BaNi3Si2(0001) (space group P6_3/mmc), spin polarisation off; PBEsol; surface energy σ: 1.0 J/m^2
NiIrP (space group Pnma); r2SCAN; shear modulus: 41 GPa; modulus of elasticity in tension: 117 GPa
SrSc4Pd5 (space group P4/mmm); r2SCAN; mean atomic volume: 19 Å^3/atom
CaGa10O16 (space group R3m); HSE06; bulk modulus K at the HSE06 level: 179 GPa; elastic shear modulus μ at the HSE06 level: 63 GPa; HSE06 Young's modulus: 168 GPa
Sc3SbTe2 (space group Cmcm), (310) surface; r2SCAN+rVV10; surface energy σ: 0.9 J/m^2
lithium calcium germanate (space group I-42m); r2SCAN; shear modulus: 51 GPa; modulus of elasticity in tension: 130 GPa
thallium(I) sulfide (space group P-3m1); r2SCAN+rVV10; magnetization M: 0.0 Bohr magnetons per atom
NbGe2 (space group P6222), (11-21) surface; r2SCAN; WF: 4.3 eV